First-principles data

We ran DFT-HSE06 on a complex of an oxygen interstitial and substitutional aluminum on the silicon site in beta-silicon nitride (charge +1, spin 1, about C1 symmetry, nucleus: N with 2 Si at 1.77 to 1.78 Å and 1 Al at 1.88 Å, with the most spin) and found that its isotropic part of the nitrogen-14 hyperfine tensor is 11.9 MHz, its ¹⁴N dipolar HFCC A_dip (A∥ = A_iso + 2A_dip) is 16.4 MHz, its ¹⁴N NQCC is 3.66 MHz, its electric field gradient asymmetry parameter is 0.47, its atomic spin population (Voronoi partitioning) is 0.658 electrons and its l = 0 projected spin population in the atom's PAW sphere is 0.017 electrons.

We ran r2SCAN on HSE06 geometries on Na on Ga's site in wurtzite GaN (P63mc) (charge 0, spin 1, about Cs symmetry, nucleus: N with 3 Ga at 1.87 to 1.88 Å and 1 Na at 2.18 Å, 3.64 Å from the atom with the most spin) (remark: in a test radical the isotropic part was over 25% off the all-electron value) and found that its isotropic part of the nitrogen-14 hyperfine tensor is 3.47 MHz and its ¹⁴N dipolar HFCC A_dip (A∥ = A_iso + 2A_dip) is 2.55 MHz.

We ran DD-PBE0 on HSE06 geometries on a complex of a hydrogen interstitial and substitutional oxygen on the nitrogen site in AlN (aluminum nitride) (charge +1, spin 1/2, about Cs symmetry, nucleus: N with 4 Al at 1.87 to 1.90 Å, 2.33 Å from the atom with the most spin, mean of 2 alike) (remark: this charge is never the stable one) and found that its isotropic part of the nitrogen-14 hyperfine tensor is 8.49 MHz, its ¹⁴N dipolar HFCC A_dip (A∥ = A_iso + 2A_dip) is 3.43 MHz, its ¹⁴N NQCC is 0.21 MHz and its atomic spin population (Voronoi partitioning) is 0.061 electrons.